* ordered Ba0.125Sr0.875 (space group Fm-3m): DFT (r2SCAN) Ba–Sr nearest-neighbor distance 4.36 Å, nearest-neighbour spacing d(Sr–Sr) 4.36 Å
* LaMn5O13Sr4 (space group P2/m): r²SCAN+U Mn–O nearest-neighbor distance 1.87 Å, Sr–O nearest-neighbor distance 2.54 Å, La–O nearest-neighbor distance 2.66 Å
* CuIrRh (space group P6_3mc): DFT (r2SCAN) Rh–Cu nearest-neighbor distance 2.62 Å, Ir–Cu nearest-neighbor distance 2.64 Å
* Au7Cu2Pd2 (space group Immm): DFT (r2SCAN) Cu–Au nearest-neighbor distance 2.56 Å, Pd–Cu nearest-neighbor distance 2.56 Å
* Sr2Ga3Al (space group P-6m2): DFT (r2SCAN) Ga–Al nearest-neighbor distance 2.51 Å, nearest-neighbour spacing d(Ga–Ga) 2.51 Å, Sr–Ga nearest-neighbor distance 3.46 Å
* F8K2Np (space group I4/mmm): r²SCAN+U Np–F nearest-neighbor distance 2.12 Å, K–F nearest-neighbor distance 2.71 Å
* As2CrO7Zn (space group P2_1/c): r²SCAN+U As–O nearest-neighbor distance 1.65 Å, Cr–O nearest-neighbor distance 2.00 Å, Zn–O nearest-neighbor distance 2.03 Å
* BiSY2 (space group R-3m): r²SCAN+rVV10 Y–S nearest-neighbor distance 2.83 Å, Y–Bi nearest-neighbor distance 3.08 Å